* ABC-type thermal ALD of W on W(110) (A = WO2Cl2, B = O2, C = NH3), doses: 10 Pa for 2 s then 100 Pa for 10 s then 100 Pa for 10 s, with 5 s purges: a mean-field microkinetic model on r2SCAN+rVV10//rev-vdW-DF2 (worse than guessing on published processes) (remark: this model missed its lab check; saturation is unsure, as dense layers rebuild the surface; no growth of W, with solid W17O47 favoured; that may be false, as this functional puts deposition too far uphill) net W growth per cycle (100 °C) 0.00 atoms/nm², net W growth per cycle (200 °C) 0.00 atoms/nm², net W growth per cycle (300 °C) 0.00 atoms/nm², net W growth per cycle (400 °C) 0.00 atoms/nm²